First-principles data

compound & space group & theory & remark & formation energy [eV per atom] \\
\hline
HfZrRuN3 & P-3m1 & revPBE & doubtful: it includes the strain energy of another functional's geometry & -0.8 \\